Computed values

Formula & Space group & System & Functional & Ionization potential [eV] \\
\hline
PdS2 & C2/c & (10-1) surface & DFT (r2SCAN) & 5.5 \\